Formula & Space group & Functional & Average volume per atom [Å^3/atom] \\
\hline
HfZr & P$\bar{6}$m2 & SevenNet-l3i5 (machine-learned potential) & 23.0 \\